DFT results

Crystal; Space group; Case; Functional; Remark; Work function [eV]
orthorhombic Ni5Al3(100) slab; Pbam; 4.9 Å film; BLYP; -; 3.86
Nb2W; I4/mmm; (001) surface, 9.7 Å film; HSE03; -; 3.88
hexagonal Zr3Rh2PdAl3(10-10) slab; P-62m; 18.5 Å film; HSE06; -; 3.81
tetragonal Ba4Mg3Ag(110) slab; P4/mmm; 8.9 Å film; PBEsol; -; 2.58
TiAu2; I4/mmm; (101) surface, 6.3 Å film; PBEsol; -; 4.99
IrPd2Sn4; R-3m; (10-11) surface, 10.8 Å film; rev-vdW-DF2; -; 4.33
NbNiAs; -; (100)-oriented film, about 9 Å thick, with P for the outermost As; HSE06; -; 4.93
CaCu4P2; P42/mnm; (001) surface, 9.4 Å film; r²SCAN; -; 4.14
BaRh2In5; -; (010)-oriented film, about 8 Å thick (on the ordered crystal's own axes), with Zn for the outermost In; r²SCAN; -; 3.87
monoclinic FeIr2(100) slab; C2/m; 9.3 Å film; PBEsol; not the ground state; 5.21
tetragonal MgLa2Y(100) slab; I-4m2; 4.9 Å film; r2SCAN+rVV10; -; 2.76
monoclinic Sr2Ni2As2N(010) slab; C2/m; 9.9 Å film; r²SCAN; -; 3.75